compound; symmetry; measured; theory; calculated VBM–CBM gap [eV]
MgZnO₂; Cm; Mg0.5Zn0.5O (alloy): band gap 4.5 eV (film); HSE06@PBE; 3.63